Calculated properties

## HfSe₂S in No. 11, temperature: 300, mass of: Se, mass: 32.1
Boltzmann equation in r2SCAN+rVV10, with Se's mass set to 32.1 results
share of the lattice thermal conductivity that is tunnelling between modes at 300 K by the Boltzmann equation in r2SCAN, with one element's mass changed: 6.00 %
share of the heat-carrying phonons' scattering that is by four-phonon collisions at 300 K by the Boltzmann equation in r2SCAN, with one element's mass changed: 18.0 %
free path beyond which half of the heat is carried at 300 K by the Boltzmann equation in r2SCAN, with one element's mass changed: 7.9 nm
lattice thermal conductivity along a at 300 K by the Boltzmann equation in r2SCAN, with one element's mass changed: 3.21 W/(m K)
lattice thermal conductivity along b at 300 K by the Boltzmann equation in r2SCAN, with one element's mass changed: 4.94 W/(m K)
lattice thermal conductivity along c at 300 K by the Boltzmann equation in r2SCAN, with one element's mass changed: 0.36 W/(m K)

## ZnGe₃Si₄As₂ in No. 119, temperature: 300, mass of: Si, mass: 72.6
Boltzmann equation in r2SCAN, with Si's mass set to 72.6 results
share of the lattice thermal conductivity that is tunnelling between modes at 300 K by the Boltzmann equation in r2SCAN, with one element's mass changed: 0.54 %
share of the heat-carrying phonons' scattering that is by four-phonon collisions at 300 K by the Boltzmann equation in r2SCAN, with one element's mass changed: 8.3 %
free path beyond which half of the heat is carried at 300 K by the Boltzmann equation in r2SCAN, with one element's mass changed: 183.7 nm
lattice thermal conductivity along a at 300 K by the Boltzmann equation in r2SCAN, with one element's mass changed: 36.79 W/(m K)
lattice thermal conductivity along b at 300 K by the Boltzmann equation in r2SCAN, with one element's mass changed: 36.79 W/(m K)
lattice thermal conductivity along c at 300 K by the Boltzmann equation in r2SCAN, with one element's mass changed: 20.64 W/(m K)

## TaBO4 in I41/amd, temperature: 300, mass of: B, mass: 27.0
Boltzmann equation in r2SCAN, with B's mass set to 27 results
share of the lattice thermal conductivity that is tunnelling between modes at 300 K by the Boltzmann equation in r2SCAN, with one element's mass changed: 1.01 %
share of the heat-carrying phonons' scattering that is by four-phonon collisions at 300 K by the Boltzmann equation in r2SCAN, with one element's mass changed: 2.0 %
free path beyond which half of the heat is carried at 300 K by the Boltzmann equation in r2SCAN, with one element's mass changed: 177.3 nm
lattice thermal conductivity along a at 300 K by the Boltzmann equation in r2SCAN, with one element's mass changed: 37.65 W/(m K)
lattice thermal conductivity along b at 300 K by the Boltzmann equation in r2SCAN, with one element's mass changed: 37.65 W/(m K)
lattice thermal conductivity along c at 300 K by the Boltzmann equation in r2SCAN, with one element's mass changed: 45.07 W/(m K)

## PbTa2O6 in C2/c, temperature: 300, mass of: Pb, mass: 118.7
Boltzmann equation in r2SCAN, with Pb's mass set to 118.7 results
share of the lattice thermal conductivity that is tunnelling between modes at 300 K by the Boltzmann equation in r2SCAN, with one element's mass changed: 8.58 %
share of the heat-carrying phonons' scattering that is by four-phonon collisions at 300 K by the Boltzmann equation in r2SCAN, with one element's mass changed: 7.2 %
free path beyond which half of the heat is carried at 300 K by the Boltzmann equation in r2SCAN, with one element's mass changed: 31.1 nm
lattice thermal conductivity along a at 300 K by the Boltzmann equation in r2SCAN, with one element's mass changed: 3.73 W/(m K)
lattice thermal conductivity along b at 300 K by the Boltzmann equation in r2SCAN, with one element's mass changed: 4.53 W/(m K)
lattice thermal conductivity along c at 300 K by the Boltzmann equation in r2SCAN, with one element's mass changed: 5.58 W/(m K)

## Be₃SiAs₂Te₂ in No. 115, temperature: 300, mass of: Be, mass: 69.7
Boltzmann equation in r2SCAN+rVV10, with Be's mass set to 69.7 results
share of the lattice thermal conductivity that is tunnelling between modes at 300 K by the Boltzmann equation in r2SCAN, with one element's mass changed: 0.21 %
share of the heat-carrying phonons' scattering that is by four-phonon collisions at 300 K by the Boltzmann equation in r2SCAN, with one element's mass changed: 7.4 %
free path beyond which half of the heat is carried at 300 K by the Boltzmann equation in r2SCAN, with one element's mass changed: 125.5 nm
lattice thermal conductivity along a at 300 K by the Boltzmann equation in r2SCAN, with one element's mass changed: 31.50 W/(m K)
lattice thermal conductivity along b at 300 K by the Boltzmann equation in r2SCAN, with one element's mass changed: 31.50 W/(m K)
lattice thermal conductivity along c at 300 K by the Boltzmann equation in r2SCAN, with one element's mass changed: 19.61 W/(m K)

## Pt3SnO8 in P2/m, temperature: 300, mass of: Pt, mass: 118.7
Boltzmann equation in r2SCAN, with Pt's mass set to 118.7 results
share of the lattice thermal conductivity that is tunnelling between modes at 300 K by the Boltzmann equation in r2SCAN, with one element's mass changed: 0.62 %
share of the heat-carrying phonons' scattering that is by four-phonon collisions at 300 K by the Boltzmann equation in r2SCAN, with one element's mass changed: 5.4 %
free path beyond which half of the heat is carried at 300 K by the Boltzmann equation in r2SCAN, with one element's mass changed: 95.9 nm
lattice thermal conductivity along a at 300 K by the Boltzmann equation in r2SCAN, with one element's mass changed: 34.27 W/(m K)
lattice thermal conductivity along b at 300 K by the Boltzmann equation in r2SCAN, with one element's mass changed: 46.96 W/(m K)
lattice thermal conductivity along c at 300 K by the Boltzmann equation in r2SCAN, with one element's mass changed: 34.00 W/(m K)

## PtGe₂O₆ in No. 136, temperature: 300, mass of: Pt, mass: 72.6
Boltzmann equation in r2SCAN, with Pt's mass set to 72.6 results
share of the lattice thermal conductivity that is tunnelling between modes at 300 K by the Boltzmann equation in r2SCAN, with one element's mass changed: 1.49 %
share of the heat-carrying phonons' scattering that is by four-phonon collisions at 300 K by the Boltzmann equation in r2SCAN, with one element's mass changed: 4.6 %
free path beyond which half of the heat is carried at 300 K by the Boltzmann equation in r2SCAN, with one element's mass changed: 85.7 nm
lattice thermal conductivity along a at 300 K by the Boltzmann equation in r2SCAN, with one element's mass changed: 33.53 W/(m K)
lattice thermal conductivity along b at 300 K by the Boltzmann equation in r2SCAN, with one element's mass changed: 33.53 W/(m K)
lattice thermal conductivity along c at 300 K by the Boltzmann equation in r2SCAN, with one element's mass changed: 44.27 W/(m K)

## BeZnO₂ in No. 122, temperature: 300, grain: 20, mass of: Zn, mass: 9.0
Boltzmann equation in r2SCAN, with Zn's mass set to 9 results
share of the lattice thermal conductivity that is tunnelling between modes at 300 K by the Boltzmann equation in r2SCAN, with one element's mass changed: 0.66 %
share of the heat-carrying phonons' scattering that is by four-phonon collisions at 300 K by the Boltzmann equation in r2SCAN, with one element's mass changed: 4.1 %
free path beyond which half of the heat is carried at 300 K by the Boltzmann equation in r2SCAN, with one element's mass changed: 87.8 nm
lattice thermal conductivity along a at 300 K by the Boltzmann equation in r2SCAN, with one element's mass changed: 80.22 W/(m K)
lattice thermal conductivity along b at 300 K by the Boltzmann equation in r2SCAN, with one element's mass changed: 80.22 W/(m K)
lattice thermal conductivity along c at 300 K by the Boltzmann equation in r2SCAN, with one element's mass changed: 71.12 W/(m K)

## Al₂LiPS₂ in No. 119, temperature: 300, mass of: Li, mass: 24.3
Boltzmann equation in r2SCAN, with Li's mass set to 24.3 results
share of the lattice thermal conductivity that is tunnelling between modes at 300 K by the Boltzmann equation in r2SCAN, with one element's mass changed: 0.63 %
share of the heat-carrying phonons' scattering that is by four-phonon collisions at 300 K by the Boltzmann equation in r2SCAN, with one element's mass changed: 10.1 %
free path beyond which half of the heat is carried at 300 K by the Boltzmann equation in r2SCAN, with one element's mass changed: 84.2 nm
lattice thermal conductivity along a at 300 K by the Boltzmann equation in r2SCAN, with one element's mass changed: 25.32 W/(m K)
lattice thermal conductivity along b at 300 K by the Boltzmann equation in r2SCAN, with one element's mass changed: 25.32 W/(m K)
lattice thermal conductivity along c at 300 K by the Boltzmann equation in r2SCAN, with one element's mass changed: 10.53 W/(m K)

## Ga₄CdP₄S in No. 160, temperature: 300, mass of: Cd, mass: 69.7
Boltzmann equation in r2SCAN, with Cd's mass set to 69.7 results
share of the lattice thermal conductivity that is tunnelling between modes at 300 K by the Boltzmann equation in r2SCAN, with one element's mass changed: 0.61 %
share of the heat-carrying phonons' scattering that is by four-phonon collisions at 300 K by the Boltzmann equation in r2SCAN, with one element's mass changed: 13.0 %
free path beyond which half of the heat is carried at 300 K by the Boltzmann equation in r2SCAN, with one element's mass changed: 199.1 nm
lattice thermal conductivity along a at 300 K by the Boltzmann equation in r2SCAN, with one element's mass changed: 30.71 W/(m K)
lattice thermal conductivity along b at 300 K by the Boltzmann equation in r2SCAN, with one element's mass changed: 30.71 W/(m K)
lattice thermal conductivity along c at 300 K by the Boltzmann equation in r2SCAN, with one element's mass changed: 17.16 W/(m K)

## InCsSe₂ in No. 15, temperature: 300, mass of: Cs, mass: 23.0
Boltzmann equation in r2SCAN+rVV10, with Cs's mass set to 23 results
share of the lattice thermal conductivity that is tunnelling between modes at 300 K by the Boltzmann equation in r2SCAN, with one element's mass changed: 38.48 %
share of the heat-carrying phonons' scattering that is by four-phonon collisions at 300 K by the Boltzmann equation in r2SCAN, with one element's mass changed: 27.0 %
free path beyond which half of the heat is carried at 300 K by the Boltzmann equation in r2SCAN, with one element's mass changed: 12.1 nm
lattice thermal conductivity along a at 300 K by the Boltzmann equation in r2SCAN, with one element's mass changed: 0.52 W/(m K)
lattice thermal conductivity along b at 300 K by the Boltzmann equation in r2SCAN, with one element's mass changed: 0.51 W/(m K)
lattice thermal conductivity along c at 300 K by the Boltzmann equation in r2SCAN, with one element's mass changed: 0.25 W/(m K)

## IrThSb in No. 216, temperature: 300, mass of: Ir, mass: 103.0
Boltzmann equation in r2SCAN, with Ir's mass set to 103 results
share of the lattice thermal conductivity that is tunnelling between modes at 300 K by the Boltzmann equation in r2SCAN, with one element's mass changed: 7.33 %
share of the heat-carrying phonons' scattering that is by four-phonon collisions at 300 K by the Boltzmann equation in r2SCAN, with one element's mass changed: 13.6 %
free path beyond which half of the heat is carried at 300 K by the Boltzmann equation in r2SCAN, with one element's mass changed: 8.4 nm
lattice thermal conductivity along a at 300 K by the Boltzmann equation in r2SCAN, with one element's mass changed: 1.74 W/(m K)
lattice thermal conductivity along b at 300 K by the Boltzmann equation in r2SCAN, with one element's mass changed: 1.74 W/(m K)
lattice thermal conductivity along c at 300 K by the Boltzmann equation in r2SCAN, with one element's mass changed: 1.74 W/(m K)

## CuAgAsP3 in P21/c, temperature: 300, mass of: Ag, mass: 6.9
Boltzmann equation in r2SCAN+rVV10, with Ag's mass set to 6.9 results
share of the lattice thermal conductivity that is tunnelling between modes at 300 K by the Boltzmann equation in r2SCAN, with one element's mass changed: 4.74 %
share of the heat-carrying phonons' scattering that is by four-phonon collisions at 300 K by the Boltzmann equation in r2SCAN, with one element's mass changed: 10.0 %
free path beyond which half of the heat is carried at 300 K by the Boltzmann equation in r2SCAN, with one element's mass changed: 52.1 nm
lattice thermal conductivity along a at 300 K by the Boltzmann equation in r2SCAN, with one element's mass changed: 3.44 W/(m K)
lattice thermal conductivity along b at 300 K by the Boltzmann equation in r2SCAN, with one element's mass changed: 3.99 W/(m K)
lattice thermal conductivity along c at 300 K by the Boltzmann equation in r2SCAN, with one element's mass changed: 4.01 W/(m K)

## MoO2 in P63/mmc, temperature: 300, mass of: Mo, mass: 183.8
Boltzmann equation in r2SCAN+D4, with Mo's mass set to 183.8 results
share of the lattice thermal conductivity that is tunnelling between modes at 300 K by the Boltzmann equation in r2SCAN, with one element's mass changed: 0.02 %
share of the heat-carrying phonons' scattering that is by four-phonon collisions at 300 K by the Boltzmann equation in r2SCAN, with one element's mass changed: 1.1 %
free path beyond which half of the heat is carried at 300 K by the Boltzmann equation in r2SCAN, with one element's mass changed: 213.5 nm
lattice thermal conductivity along a at 300 K by the Boltzmann equation in r2SCAN, with one element's mass changed: 175.95 W/(m K)
lattice thermal conductivity along b at 300 K by the Boltzmann equation in r2SCAN, with one element's mass changed: 175.95 W/(m K)
lattice thermal conductivity along c at 300 K by the Boltzmann equation in r2SCAN, with one element's mass changed: 2.37 W/(m K)

## BeGeN₂ in No. 33, temperature: 300, mass of: Be, mass: 72.6
Boltzmann equation in r2SCAN, with Be's mass set to 72.6 results
share of the lattice thermal conductivity that is tunnelling between modes at 300 K by the Boltzmann equation in r2SCAN, with one element's mass changed: 0.37 %
share of the heat-carrying phonons' scattering that is by four-phonon collisions at 300 K by the Boltzmann equation in r2SCAN, with one element's mass changed: 2.3 %
free path beyond which half of the heat is carried at 300 K by the Boltzmann equation in r2SCAN, with one element's mass changed: 200.7 nm
lattice thermal conductivity along a at 300 K by the Boltzmann equation in r2SCAN, with one element's mass changed: 53.36 W/(m K)
lattice thermal conductivity along b at 300 K by the Boltzmann equation in r2SCAN, with one element's mass changed: 56.21 W/(m K)
lattice thermal conductivity along c at 300 K by the Boltzmann equation in r2SCAN, with one element's mass changed: 56.28 W/(m K)

## zincblende BeTe, temperature: 300, mass of: Be, mass: 72.0
Boltzmann equation in r2SCAN, with Be's mass set to 72 results
share of the lattice thermal conductivity that is tunnelling between modes at 300 K by the Boltzmann equation in r2SCAN, with one element's mass changed: 0.25 %
share of the heat-carrying phonons' scattering that is by four-phonon collisions at 300 K by the Boltzmann equation in r2SCAN, with one element's mass changed: 9.6 %
free path beyond which half of the heat is carried at 300 K by the Boltzmann equation in r2SCAN, with one element's mass changed: 101.6 nm
lattice thermal conductivity along a at 300 K by the Boltzmann equation in r2SCAN, with one element's mass changed: 33.09 W/(m K)
lattice thermal conductivity along b at 300 K by the Boltzmann equation in r2SCAN, with one element's mass changed: 33.09 W/(m K)
lattice thermal conductivity along c at 300 K by the Boltzmann equation in r2SCAN, with one element's mass changed: 33.09 W/(m K)

## ReIrSi3 in Pbcn, temperature: 300, mass of: Ir, mass: 102.9
Boltzmann equation in r2SCAN, with Ir's mass set to 102.9 results
share of the lattice thermal conductivity that is tunnelling between modes at 300 K by the Boltzmann equation in r2SCAN, with one element's mass changed: 7.00 %
share of the heat-carrying phonons' scattering that is by four-phonon collisions at 300 K by the Boltzmann equation in r2SCAN, with one element's mass changed: 7.0 %
free path beyond which half of the heat is carried at 300 K by the Boltzmann equation in r2SCAN, with one element's mass changed: 59.6 nm
lattice thermal conductivity along a at 300 K by the Boltzmann equation in r2SCAN, with one element's mass changed: 5.49 W/(m K)
lattice thermal conductivity along b at 300 K by the Boltzmann equation in r2SCAN, with one element's mass changed: 6.02 W/(m K)
lattice thermal conductivity along c at 300 K by the Boltzmann equation in r2SCAN, with one element's mass changed: 7.59 W/(m K)

## Sn₄Ag₃KSi₆As₁₂ in No. 160, temperature: 300, mass of: K, mass: 85.5
Boltzmann equation in r2SCAN+rVV10, with K's mass set to 85.5 results
share of the lattice thermal conductivity that is tunnelling between modes at 300 K by the Boltzmann equation in r2SCAN, with one element's mass changed: 18.55 %
share of the heat-carrying phonons' scattering that is by four-phonon collisions at 300 K by the Boltzmann equation in r2SCAN, with one element's mass changed: 17.5 %
free path beyond which half of the heat is carried at 300 K by the Boltzmann equation in r2SCAN, with one element's mass changed: 23.8 nm
lattice thermal conductivity along a at 300 K by the Boltzmann equation in r2SCAN, with one element's mass changed: 0.91 W/(m K)
lattice thermal conductivity along b at 300 K by the Boltzmann equation in r2SCAN, with one element's mass changed: 0.91 W/(m K)
lattice thermal conductivity along c at 300 K by the Boltzmann equation in r2SCAN, with one element's mass changed: 0.90 W/(m K)

## sulvanite-type Cu3VTe4 in P-43m, temperature: 300, mass of: V, mass: 180.9
Boltzmann equation in r2SCAN+rVV10, with V's mass set to 180.9 results
share of the lattice thermal conductivity that is tunnelling between modes at 300 K by the Boltzmann equation in r2SCAN, with one element's mass changed: 0.80 %
share of the heat-carrying phonons' scattering that is by four-phonon collisions at 300 K by the Boltzmann equation in r2SCAN, with one element's mass changed: 8.9 %
free path beyond which half of the heat is carried at 300 K by the Boltzmann equation in r2SCAN, with one element's mass changed: 90.7 nm
lattice thermal conductivity along a at 300 K by the Boltzmann equation in r2SCAN, with one element's mass changed: 5.78 W/(m K)
lattice thermal conductivity along b at 300 K by the Boltzmann equation in r2SCAN, with one element's mass changed: 5.78 W/(m K)
lattice thermal conductivity along c at 300 K by the Boltzmann equation in r2SCAN, with one element's mass changed: 5.78 W/(m K)

## WSn₄O₁₁ in No. 2, temperature: 300, mass of: Sn, mass: 72.6
Boltzmann equation in r2SCAN, with Sn's mass set to 72.6 results
share of the lattice thermal conductivity that is tunnelling between modes at 300 K by the Boltzmann equation in r2SCAN, with one element's mass changed: 3.64 %
share of the heat-carrying phonons' scattering that is by four-phonon collisions at 300 K by the Boltzmann equation in r2SCAN, with one element's mass changed: 2.7 %
free path beyond which half of the heat is carried at 300 K by the Boltzmann equation in r2SCAN, with one element's mass changed: 94.8 nm
lattice thermal conductivity along a at 300 K by the Boltzmann equation in r2SCAN, with one element's mass changed: 9.26 W/(m K)
lattice thermal conductivity along b at 300 K by the Boltzmann equation in r2SCAN, with one element's mass changed: 14.86 W/(m K)
lattice thermal conductivity along c at 300 K by the Boltzmann equation in r2SCAN, with one element's mass changed: 17.08 W/(m K)

## AlCoCu₂O₄ in No. 164, temperature: 300, mass of: Co, mass: 27.0
Boltzmann equation in r2SCAN, with Co's mass set to 27 results
share of the lattice thermal conductivity that is tunnelling between modes at 300 K by the Boltzmann equation in r2SCAN, with one element's mass changed: 0.27 %
share of the heat-carrying phonons' scattering that is by four-phonon collisions at 300 K by the Boltzmann equation in r2SCAN, with one element's mass changed: 7.9 %
free path beyond which half of the heat is carried at 300 K by the Boltzmann equation in r2SCAN, with one element's mass changed: 86.5 nm
lattice thermal conductivity along a at 300 K by the Boltzmann equation in r2SCAN, with one element's mass changed: 72.51 W/(m K)
lattice thermal conductivity along b at 300 K by the Boltzmann equation in r2SCAN, with one element's mass changed: 72.51 W/(m K)
lattice thermal conductivity along c at 300 K by the Boltzmann equation in r2SCAN, with one element's mass changed: 85.15 W/(m K)

## Zn₂HgMgSe₄ in No. 121, temperature: 300, mass of: Hg, mass: 65.4
Boltzmann equation in r2SCAN+rVV10, with Hg's mass set to 65.4 results
share of the lattice thermal conductivity that is tunnelling between modes at 300 K by the Boltzmann equation in r2SCAN, with one element's mass changed: 3.39 %
share of the heat-carrying phonons' scattering that is by four-phonon collisions at 300 K by the Boltzmann equation in r2SCAN, with one element's mass changed: 27.8 %
free path beyond which half of the heat is carried at 300 K by the Boltzmann equation in r2SCAN, with one element's mass changed: 52.3 nm
lattice thermal conductivity along a at 300 K by the Boltzmann equation in r2SCAN, with one element's mass changed: 4.15 W/(m K)
lattice thermal conductivity along b at 300 K by the Boltzmann equation in r2SCAN, with one element's mass changed: 4.15 W/(m K)
lattice thermal conductivity along c at 300 K by the Boltzmann equation in r2SCAN, with one element's mass changed: 3.19 W/(m K)

## CuAu-ordered AlGaN₂ in No. 115, temperature: 300, mass of: Al, mass: 69.7
Boltzmann equation in r2SCAN, with Al's mass set to 69.7 results
share of the lattice thermal conductivity that is tunnelling between modes at 300 K by the Boltzmann equation in r2SCAN, with one element's mass changed: 0.02 %
share of the heat-carrying phonons' scattering that is by four-phonon collisions at 300 K by the Boltzmann equation in r2SCAN, with one element's mass changed: 5.8 %
free path beyond which half of the heat is carried at 300 K by the Boltzmann equation in r2SCAN, with one element's mass changed: 243.4 nm
lattice thermal conductivity along a at 300 K by the Boltzmann equation in r2SCAN, with one element's mass changed: 229.23 W/(m K)
lattice thermal conductivity along b at 300 K by the Boltzmann equation in r2SCAN, with one element's mass changed: 229.23 W/(m K)
lattice thermal conductivity along c at 300 K by the Boltzmann equation in r2SCAN, with one element's mass changed: 213.70 W/(m K)

## Ga₂BeGeN₄ in No. 31, temperature: 300, mass of: Be, mass: 24.3
Boltzmann equation in r2SCAN, with Be's mass set to 24.3 results
share of the lattice thermal conductivity that is tunnelling between modes at 300 K by the Boltzmann equation in r2SCAN, with one element's mass changed: 0.24 %
share of the heat-carrying phonons' scattering that is by four-phonon collisions at 300 K by the Boltzmann equation in r2SCAN, with one element's mass changed: 2.0 %
free path beyond which half of the heat is carried at 300 K by the Boltzmann equation in r2SCAN, with one element's mass changed: 437.7 nm
lattice thermal conductivity along a at 300 K by the Boltzmann equation in r2SCAN, with one element's mass changed: 62.05 W/(m K)
lattice thermal conductivity along b at 300 K by the Boltzmann equation in r2SCAN, with one element's mass changed: 72.10 W/(m K)
lattice thermal conductivity along c at 300 K by the Boltzmann equation in r2SCAN, with one element's mass changed: 76.66 W/(m K)

## In₂TlKTe₄ in No. 97, temperature: 300, mass of: K, mass: 204.4
Boltzmann equation in r2SCAN+rVV10, with K's mass set to 204.4 results
share of the lattice thermal conductivity that is tunnelling between modes at 300 K by the Boltzmann equation in r2SCAN, with one element's mass changed: 10.96 %
share of the heat-carrying phonons' scattering that is by four-phonon collisions at 300 K by the Boltzmann equation in r2SCAN, with one element's mass changed: 21.9 %
free path beyond which half of the heat is carried at 300 K by the Boltzmann equation in r2SCAN, with one element's mass changed: 5.9 nm
lattice thermal conductivity along a at 300 K by the Boltzmann equation in r2SCAN, with one element's mass changed: 0.35 W/(m K)
lattice thermal conductivity along b at 300 K by the Boltzmann equation in r2SCAN, with one element's mass changed: 0.35 W/(m K)
lattice thermal conductivity along c at 300 K by the Boltzmann equation in r2SCAN, with one element's mass changed: 1.06 W/(m K)

## Ac₂S₃ in No. 167, temperature: 300, mass of: S, mass: 227.0
Boltzmann equation in r2SCAN, with S's mass set to 227 results
share of the lattice thermal conductivity that is tunnelling between modes at 300 K by the Boltzmann equation in r2SCAN, with one element's mass changed: 6.43 %
share of the heat-carrying phonons' scattering that is by four-phonon collisions at 300 K by the Boltzmann equation in r2SCAN, with one element's mass changed: 7.1 %
free path beyond which half of the heat is carried at 300 K by the Boltzmann equation in r2SCAN, with one element's mass changed: 31.7 nm
lattice thermal conductivity along a at 300 K by the Boltzmann equation in r2SCAN, with one element's mass changed: 1.78 W/(m K)
lattice thermal conductivity along b at 300 K by the Boltzmann equation in r2SCAN, with one element's mass changed: 1.78 W/(m K)
lattice thermal conductivity along c at 300 K by the Boltzmann equation in r2SCAN, with one element's mass changed: 1.94 W/(m K)

## BeZnTe₂ in No. 122, temperature: 300, mass of: Zn, mass: 9.0
Boltzmann equation in r2SCAN, with Zn's mass set to 9 results
share of the lattice thermal conductivity that is tunnelling between modes at 300 K by the Boltzmann equation in r2SCAN, with one element's mass changed: 1.02 %
share of the heat-carrying phonons' scattering that is by four-phonon collisions at 300 K by the Boltzmann equation in r2SCAN, with one element's mass changed: 10.0 %
free path beyond which half of the heat is carried at 300 K by the Boltzmann equation in r2SCAN, with one element's mass changed: 151.5 nm
lattice thermal conductivity along a at 300 K by the Boltzmann equation in r2SCAN, with one element's mass changed: 34.71 W/(m K)
lattice thermal conductivity along b at 300 K by the Boltzmann equation in r2SCAN, with one element's mass changed: 34.71 W/(m K)
lattice thermal conductivity along c at 300 K by the Boltzmann equation in r2SCAN, with one element's mass changed: 31.91 W/(m K)

## Be₃As₂ in No. 137, temperature: 300, mass of: Be, mass: 24.3
Boltzmann equation in r2SCAN, with Be's mass set to 24.3 results
share of the lattice thermal conductivity that is tunnelling between modes at 300 K by the Boltzmann equation in r2SCAN, with one element's mass changed: 9.49 %
share of the heat-carrying phonons' scattering that is by four-phonon collisions at 300 K by the Boltzmann equation in r2SCAN, with one element's mass changed: 12.4 %
free path beyond which half of the heat is carried at 300 K by the Boltzmann equation in r2SCAN, with one element's mass changed: 21.1 nm
lattice thermal conductivity along a at 300 K by the Boltzmann equation in r2SCAN, with one element's mass changed: 8.23 W/(m K)
lattice thermal conductivity along b at 300 K by the Boltzmann equation in r2SCAN, with one element's mass changed: 8.23 W/(m K)
lattice thermal conductivity along c at 300 K by the Boltzmann equation in r2SCAN, with one element's mass changed: 5.32 W/(m K)

## ullmannite-type IrBiS, temperature: 300, mass of: S, mass: 79.0
Boltzmann equation in r2SCAN+rVV10, with S's mass set to 79 results
share of the lattice thermal conductivity that is tunnelling between modes at 300 K by the Boltzmann equation in r2SCAN, with one element's mass changed: 1.00 %
share of the heat-carrying phonons' scattering that is by four-phonon collisions at 300 K by the Boltzmann equation in r2SCAN, with one element's mass changed: 3.0 %
free path beyond which half of the heat is carried at 300 K by the Boltzmann equation in r2SCAN, with one element's mass changed: 112.6 nm
lattice thermal conductivity along a at 300 K by the Boltzmann equation in r2SCAN, with one element's mass changed: 11.24 W/(m K)
lattice thermal conductivity along b at 300 K by the Boltzmann equation in r2SCAN, with one element's mass changed: 11.24 W/(m K)
lattice thermal conductivity along c at 300 K by the Boltzmann equation in r2SCAN, with one element's mass changed: 11.24 W/(m K)

## ZnMg₃O₄ in No. 221, temperature: 300, grain: 20, mass of: Zn, mass: 24.3
Boltzmann equation in r2SCAN, with Zn's mass set to 24.3 results
share of the lattice thermal conductivity that is tunnelling between modes at 300 K by the Boltzmann equation in r2SCAN, with one element's mass changed: 2.42 %
share of the heat-carrying phonons' scattering that is by four-phonon collisions at 300 K by the Boltzmann equation in r2SCAN, with one element's mass changed: 9.9 %
free path beyond which half of the heat is carried at 300 K by the Boltzmann equation in r2SCAN, with one element's mass changed: 63.8 nm
lattice thermal conductivity along a at 300 K by the Boltzmann equation in r2SCAN, with one element's mass changed: 39.82 W/(m K)
lattice thermal conductivity along b at 300 K by the Boltzmann equation in r2SCAN, with one element's mass changed: 39.82 W/(m K)
lattice thermal conductivity along c at 300 K by the Boltzmann equation in r2SCAN, with one element's mass changed: 39.82 W/(m K)

## 2H-WS₂, temperature: 300, mass of: W, mass: 96.0
Boltzmann equation in r2SCAN+rVV10, with W's mass set to 96 results
share of the lattice thermal conductivity that is tunnelling between modes at 300 K by the Boltzmann equation in r2SCAN, with one element's mass changed: 0.00 %
share of the heat-carrying phonons' scattering that is by four-phonon collisions at 300 K by the Boltzmann equation in r2SCAN, with one element's mass changed: 2.0 %
free path beyond which half of the heat is carried at 300 K by the Boltzmann equation in r2SCAN, with one element's mass changed: 213.0 nm
lattice thermal conductivity along a at 300 K by the Boltzmann equation in r2SCAN, with one element's mass changed: 136.11 W/(m K)
lattice thermal conductivity along b at 300 K by the Boltzmann equation in r2SCAN, with one element's mass changed: 136.11 W/(m K)
lattice thermal conductivity along c at 300 K by the Boltzmann equation in r2SCAN, with one element's mass changed: 2.19 W/(m K)

## InZn₂RbO₄ in No. 166, temperature: 300, mass of: Rb, mass: 39.1
Boltzmann equation in r2SCAN, with Rb's mass set to 39.1 results
share of the lattice thermal conductivity that is tunnelling between modes at 300 K by the Boltzmann equation in r2SCAN, with one element's mass changed: 2.08 %
share of the heat-carrying phonons' scattering that is by four-phonon collisions at 300 K by the Boltzmann equation in r2SCAN, with one element's mass changed: 6.4 %
free path beyond which half of the heat is carried at 300 K by the Boltzmann equation in r2SCAN, with one element's mass changed: 37.7 nm
lattice thermal conductivity along a at 300 K by the Boltzmann equation in r2SCAN, with one element's mass changed: 15.23 W/(m K)
lattice thermal conductivity along b at 300 K by the Boltzmann equation in r2SCAN, with one element's mass changed: 15.23 W/(m K)
lattice thermal conductivity along c at 300 K by the Boltzmann equation in r2SCAN, with one element's mass changed: 7.83 W/(m K)